Calculated properties

Crystal, System, Theory, Remark, "Length of the H-C bond created by the reaction, measured in the product [Å]", "Length of the Ru-H bond created by the reaction, measured in the product [Å]"
"amorphous HfO2 with 6.7 OH per nm², carrying the product of Ru(chd)(CO)3 → Ru(chd)(CO)2* + CO", "reaction Ru(chd)(CO)2* + H2 → RuH(CO)2(chd·H)* (and then RuC8H10O2 leaves to the gas), 1.19 nm² cell", r2SCAN+rVV10, one patch of a glass that a learned potential made, 1.17, 1.62